First-principles data

With r2SCAN meta-GGA, we obtain for orthorhombic Pd14GaTe in Amm2, no. 38 a Pd-4d N(E_F) per eV per Pd atom of 1.03, a Ga-4s N(E_F) per eV per Ga atom of 0.079, a Ga-4p N(E_F) per eV per Ga atom of 0.19, a Te-5s N(E_F) per eV per Te atom of 0.084 and a Te-5p N(E_F) per eV per Te atom of 0.52.

With r2SCAN meta-GGA, we obtain for NiPd4Pt in P2/m a magnetic moment per atom of 0.46 μ_B/atom.

With r2SCAN+U shifted to the HSE06 gap, we obtain for cubic Ra2CeUO6 in Fm-3m, no. 225 a RI (long-wavelength limit) of 1.97, an electronic part of the relative permittivity (ε_el) of 3.90, a refractive index at 589 nm of 2.01, an E_onset (direct absorption, α = 1/μm) of 3.24 eV, a calculated absorption onset energy minus bandgap of 0.58 eV and an E_onset (direct absorption, α = 10/μm) of 6.31 eV.

With r2SCAN+rVV10, we obtain for tetragonal LaIn2Sb in P4/mmm, no. 123 an absorptive part of the interband relative permittivity at 3 eV of 12 and an absorptive part of the interband relative permittivity at 5 eV of 6.2.

With r2SCAN meta-GGA, we obtain for tetragonal Sr3Sn2N2 in I4/mmm, no. 139 a real part of the dielectric constant at a wavelength of 633 nm of 4.4 and an optical dielectric constant (imaginary part, 633 nm) of 3.4.

With r2SCAN meta-GGA, we obtain for tetragonal Hf2FeIn in P4/mmm, no. 123 (remark: metallic, and in good metals electrons carry most of the heat) a bulk modulus divided by modulus of rigidity of 2.50, a longitudinal acoustic velocity of 3.98 km s⁻¹, a transverse elastic wave velocity v_t of 2.03 km s⁻¹, an average sound velocity of 2.28 km s⁻¹, a Debye temperature θ_D of 255 K and a glass limit of κ_lat of 0.63 W/m-K.

With r2SCAN+rVV10, we obtain for triclinic Zn2(BO3)(OH)·H2O in P1, no. 1 an effective mass of electrons at an angle of 9° to the crystallographic a axis of 0.48 m0, an electron effective mass at 10° from [01−1] of 0.50 m0 and an electron effective mass at 20° from [011] of 0.51 m0.

Calculations on monoclinic BaCaCrF7 in P21/c, no. 14 with r2SCAN+U yield a magnetization of 0.25 T.

Calculations on monoclinic Al2TiCl8 in C2/c, no. 15 with r2SCAN+U+rVV10 yield a mean Al Bader volume of 4.6 Å^3, a mean Ti Bader volume of 12.1 Å^3 and a mean Cl Bader volume of 32.4 Å^3.

With r2SCAN meta-GGA, we obtain for Cr3Si-type Mo3Os a formation energy per atom of 0.01 eV/atom.

Calculations on BeGa2S4 in I-4 with r2SCAN meta-GGA yield a mean Bader effective charge Q_B of Be of 1.68 e, a mean Bader effective charge Q_B of Ga of 1.32 e and a mean Bader effective charge Q_B of S of -1.08 e.

Calculations on MgV2O4 in P-1 with r2SCAN+U yield a DOS effective mass m_d* of the conduction band of 3.4 m0, a CB effective density of states at 300 K of 1.6e+20 per cm³, a ΔE to next CB (same spin) of 0.56 eV, an effective hole mass of 4.4 m0, a density of states effective mass of holes of 7.6 m0 and a valence band effective density of states N_v at 300 K of 5.2e+20 per cm³.